Formula	System	Theory	Remark	Molecular adsorption energy (negative if bound) [eV]
methylated amorphous SiO2 (a model of SiOCH), with 2.8 Si-CH3 and 1.4 OH per nm²	butylsilane adsorbed, 1.45 nm² cell	ωB97M-V//r2SCAN+rVV10	not checked against measurements; one patch of a glass that a learned potential made; the slab may have a lower form	-0.68